tetragonal CsAg5Te3 (space group P4_2/mnm)
functional: HSE06, corrected for spin-orbit coupling
calculated electronic band gap: 0.57 eV